Simulation summary

clean Ir(111) single-crystal surface, ordered monolayer of the sulfonic acid C12H26O3S (R-SO3H → RSO3* + ½ H2, R = dodecyl), surface density 4.49 molecules per nm², 2 in each cell
functional: rev-vdW-DF2
remark: this kind of calculation missed its lab check; such changes were mostly too negative
work function shift ΔΦ on coating: -1.99 eV

Zr on W's site in amorphous W2C, mean over sites
functional: r2SCAN
remark: not checked against measurements; a learned potential made the glass; sites were chosen for an easy hop of the host's atom
dopant–vacancy pair binding energy, adjacent W vacancy, positive if attractive: 0.26 eV
vacancy-mediated migration barrier into an adjacent W vacancy: 0.39 eV
vacancy-hop activation energy relative to W self-diffusion (migration barrier difference minus binding energy): -0.87 eV

CHOH adsorbate on Ru(10-15) predosed with 1.2 dmpd per square nanometre, 1.69 nm² cell, dmpd: 2,4-dimethylpentadienyl
functional: r2SCAN+rVV10//rev-vdW-DF2
remark: the same calculation in rev-vdW-DF2 missed its lab check on clean surfaces; the clean surface's cell may differ in width
adsorption energy penalty vs. the clean surface (positive = weaker binding): -0.07 eV

clean Rh(111) single-crystal surface, ordered monolayer of the thiol C11H25NS (R-SH → RS* + ½ H2, R = 11-aminoundecyl), surface density 5.36 molecules per nm², 1 in each cell
functional: rev-vdW-DF2
remark: this kind of calculation missed its lab check
monolayer thickness (top atom of the uncoated surface to top atom of the molecules, excluding H): 17.2 angstrom

hydroxylated (-111) face of monoclinic-phase HfO2 bearing 2.3 terminal and 2.3 bridging OH groups per square nanometer, surface Hf atom (bonded to 6 O, and to Cl of the adsorbate; 2.0 Å below the adsorbate-free surface's top heavy atom; one of 3 alike) beside the adsorbed product of the step O-H* + WCl5 → O-WCl4* + HCl, coverage 0.76 × 10¹⁴ cm⁻²
functional: r2SCAN+rVV10
remark: the product may have lower forms
Hf-O bond length (min): 2.00 angstrom
max. Hf-O bond distance: 2.21 angstrom
Hf(surface)-Cl(adsorbate) bond distance: 2.73 angstrom

wurtzite beryllium monoxide (space group P63mc), H–vacancy complex (H_{i}–V_{Be}), charge state 0, C1 symmetry
functional: HSE06 at r2SCAN's lattice
d(H–O) at the defect: 0.987 angstrom
H···O distance from the defect H atom to the nearest acceptor it points toward: 2.018 angstrom

WSi2 (tungsten silicide) (space group I4/mmm), bound N–vacancy pair, with the vacancy on the Si site,, N coordination: 1 Si + 4 W
functional: r2SCAN
nearest N–Si separation: 1.75 angstrom
nearest N–W separation: 2.27 angstrom
distance from N to the nearest ideal Si lattice site (vacant): 1.02 angstrom

the gas-phase ligand exchange SnH2Cl2 + SiH4 → SnH3Cl + SiH3Cl
functional: transition-state theory with Eckart tunneling on ωB97M-V//ωB97X-D3(BJ)
remark: not checked against measurements
log10(k∞/cm³ molecule⁻¹ s⁻¹) at 100 °C: -32.3
log10(k∞/cm³ molecule⁻¹ s⁻¹) at 200 °C: -28.2
log10(k∞/cm³ molecule⁻¹ s⁻¹) at 300 °C: -25.5
log10(k∞/cm³ molecule⁻¹ s⁻¹) at 400 °C: -23.6

gas-phase protolysis TiCpCl3 + CH3OH → Ti(CH3O)CpCl2 + HCl
functional: ωB97M-V//ωB97X-D3(BJ)
remark: this method missed its lab check on transition metals' reaction enthalpies
Gibbs free energy of reaction at 100 °C and 1 bar: 10.7 kJ/mol
Gibbs free energy of reaction at 200 °C and 1 bar: 14.3 kJ/mol
Gibbs free energy of reaction at 300 °C and 1 bar: 17.8 kJ/mol
Gibbs free energy of reaction at 400 °C and 1 bar: 21.4 kJ/mol

CoCl2* → CoCl* + Cl* on Al/Co-terminated CoAl(110) with 5.5 preadsorbed C2H5 per nm², supercell area of 0.91 nm²
functional: harmonic transition-state theory on RPBE//rev-vdW-DF2
remark: the layer rearranges into a higher form than its reference, and a lower one may exist; the saddle has no imaginary mode on a rigid slab; the search may have missed a lower arrangement of the layer
log₁₀ of the forward rate constant kf (s⁻¹) at 200 °C: 13.0
log₁₀ of the forward rate constant kf (s⁻¹) at 300 °C: 13.1
log₁₀ of the forward rate constant kf (s⁻¹) at 400 °C: 13.1

bare Si(001)-2×1, band of the bend of SiH bonded to two Cl and Ge (the higher in wavenumber of 2 such; one mode per cell) at the reacting site after the step SiH2Cl2(g) → SiHCl2* + H* (at the two atoms of one dimer (bare Ge and bare Ge)), 2.4 nm² surface cell
functional: rev-vdW-DF2
remark: not checked against measurements; the product may have lower forms
IR intensity per cell with the field normal to the surface: 0.4 km/mol

SiHI2 adsorbed on the Si-terminated NbSi2(10-12) surface pre-covered by 9.1 Cl nm⁻², supercell area of 1.53 nm²
functional: RPBE//rev-vdW-DF2
remark: the same calculation in rev-vdW-DF2 missed its lab check on clean surfaces; the surface itself rearranges; the layer rearranges into a higher form than its reference, and a lower one may exist; the layer has a lower arrangement that the search missed; the search may have missed a lower arrangement of the layer; may include a further rebuilding of the surface
E_f [HI(g)/SiH4(g)/H2(g) reference]: -0.06 eV

Al substituting for Ru at the Σ3 (112)[1-10] symmetric tilt grain boundary in CsCl-type RuAl, 1.15 solute atoms per nm²
functional: r2SCAN
remark: not checked against measurements
segregation energy at the most favourable site relative to the corresponding bulk RuAl site, negative if bound: -0.51 eV

alpha-aluminium oxide (space group R-3c), C atom occupying an Al lattice site (C_{Al}), total magnetic moment 1 μB for q = -2 and 2 μB for q = -3
functional: HISS
remark: one charge is never the lowest (negative U); the spin is unsure; such barriers missed their lab check, and real ones can be far lower
classical barrier for electron capture at charge state -2 (configuration-coordinate diagram): 0.21 eV
Marcus barrier for electron capture in charge state -2: 0.14 eV

amorphous In-Ga-Zn oxide (In:Ga:Zn = 4:2:3), In atom (neighbours O at 2.07, 2.16, 2.19, 2.25 and 2.32 Å; nearest metal Ga at 2.97 Å; 2.25 Å from the defect) at an O vacancy holding one H (charge 0; as H on metal; the missing O was bonded to 2 In and 2 Zn; nearest metals In at 1.9 Å, Zn at 2.2 Å, In at 2.3 Å, Zn at 2.3 Å and In at 3.3 Å)
functional: LAK on r2SCAN geometries
remark: not checked against measurements; a learned potential made the glass; the isotropic part lacks core polarization; this form is never the stable one in HSE06
a_iso(¹¹⁵In): 936 MHz
¹¹⁵In hyperfine interaction along the principal axis of weakest coupling: 894 MHz
intermediate-magnitude principal value of the ¹¹⁵In hyperfine tensor: 896 MHz
largest-magnitude eigenvalue of the In-115 hyperfine matrix: 1018 MHz

InGaZnO4 (amorphous, OH coverage 6.9 nm⁻²), reaction O-SiH(NMe2)2* + H2O → O-SiH(NMe2)(OH)* + HNMe2 (co-reactant's ligand exchange; following O-H* + SiH(NMe2)3 → O-SiH(NMe2)2* + HNMe2; the grafted Si is bonded to one O of the surface), cell area 1.16 nm²
functional: transition-state theory on HSE06-D3(BJ)//r2SCAN+rVV10
remark: r2SCAN+rVV10 missed its lab check on barriers; a higher saddle may lie on the way; one patch of a glass that a learned potential made
log10(k/s⁻¹) from the adsorbed state at 300 °C: 5.4
log10(k/s⁻¹) from the adsorbed state at 400 °C: 6.5

CaTiO3 perovskite with 1 W on Ti sites and 1 calcium vacancy per 8 f.u., minimum-energy configuration among those sampled, fully optimized, P1 symmetry, a ≤ b ≤ c in pseudocubic notation, monodomain, clamped-cell response at 0 K
functional: r2SCAN+rVV10 with PBEsol's Born charges and ε∞
remark: this method missed its lab check; the perovskite cell's tilts and polarity may come from its cation order; the cell is polar, so this may be a frozen ferroelectric's response; r2SCAN+rVV10 overestimates undoped CaTiO3's permittivity
dielectric constant along b between fields of ±1 MV/cm: 153
electric-field-induced polarisation at 1 MV/cm along the stiffer of +b and −b: 8.89 μC/cm²
Wst (1 MV/cm, E ∥ b, stiffer sense): 3.96 J/cm³
induced polarization ΔP at E = 1 MV/cm in the more polarizable sense of b: 18.02 μC/cm²
ESD at 1 MV/cm along b (softer bias polarity): 8.72 J/cm³

GaAl7N8 (space group Cm), Gd on Al's site, an ordered alloy, on the 2a site with 4 N neighbours at a mean 1.90 Å
functional: r2SCAN with HSE06 band edges
most positive stable charge state: 1 e
minimum stable charge q_min: 0.00 e

amorphous In-Ga oxide (In:Ga = 3:1), O atom (bonded to 2 In and 1 Ga at 1.86 to 2.19 Å), defect-free, quenched sample 5
functional: r2SCAN with semicore states
remark: such values missed their lab check; a learned potential made the glass
¹⁷O quadrupole coupling C_Q (eQV_zz/h): 3.94 MHz

clean (0001) surface of β-Si3N4, C atom (in C2H6N; bonded to 3 H and N; 2.3 Å above the adsorbate-free surface's top heavy atom) of reacted Ti(NMe2)4 (split into C6H18N3Ti (on N and Si) and C2H6N (on Si)), coverage 0.67 × 10¹⁴ cm⁻²
functional: PBEsol ΔSCF on r2SCAN+rVV10 geometries
remark: its lab check passed, but had no case like this; the surface is metastable, as it has a lower form; other products may be lower
C 1s binding energy (referenced to the vacuum level of the adsorbate-free surface, calibrated to one measured line): 291.00 eV

Ta(CH3O)4(HCHO) + NH3 abstraction channel of the gas-phase Ta(CH3O)5 + NH2 reaction
functional: ωB97X-D3(BJ)
d(C-H) for the reacting bond of reactant 1: 1.10 angstrom
C–H Mayer bond order in the first reactant (reacting bond): 0.96
first reactant's Hirshfeld charge on tantalum: 0.87 e
Hirshfeld charge of the reaction-site C atom in the first reactant: -0.03 e

reaction NiCp(NO)* → Ni(NO)* + (Cp)* on Ni/Si-terminated NiSi(111) precovered with 2.6 N(CH3)2 per nm², supercell area of 1.16 nm²
functional: optB88-vdW//rev-vdW-DF2
remark: the same calculation in rev-vdW-DF2 missed its lab check on clean surfaces' barriers; the layer rearranges into a higher form than its reference, and a lower one may exist; the path may rise further; only an estimate, as no saddle converged
transition-state energy relative to the gas-phase reactant: -0.71 eV

rhombohedral aluminum trifluoride, Mn interstitial (Mn_{i})
functional: HSE06
remark: a lower state may be missing; this method missed its lab check on levels
E_ZPL (hole capture, initial charge +1): 7.79 eV
Franck–Condon relaxation energy on hole trapping by the +1 charge state: 1.54 eV
average phonon energy for hole capture in charge state +1: 64 meV
lower bound on the HR factor for hole capture at charge +1: 24.1
classical barrier ΔEb for non-radiative hole capture in the +1 charge state: 6.37 eV
peak photon energy emitted if hole capture by the +1 charge state is radiative: 6.25 eV

IrSi (iridium monosilicide) (space group Pnma), single additional Cd atom, occupying an Ir site after displacing its Ir atom
functional: r2SCAN
q_Bader(Cd): 0.42 e
atomic magnetic moment of cadmium: 0 Bohr magnetons
defect relaxation volume: 26.0 Å³
nearest Cd–Si separation: 2.52 angstrom
nearest Cd–Ir separation: 2.62 angstrom